Cd2SeTe (P3m1), at 8 GPa
functional: GGA-PBEsol
calculated smallest direct gap: 0.491 eV

ordered LiTa₀.₅Nb₀.₅O₃ (R3), at a pressure of 7.5 GPa
functional: HSE06@PBE
calculated smallest direct gap: 5.982 eV

ordered LaCl₁.₅I₁.₅ (Amm2), uniaxially strained by -1.5% along [100]
functional: HSEsol
calculated smallest direct gap: 2.672 eV

gallium nitride (GaN), under biaxial strain of +2% in the (0001) plane
functional: GW (G0W0@PBE)
calculated smallest direct gap: 2.487 eV
lab value: unstrained GaN (P63mc): band gap 3.36 eV (300 K, direct)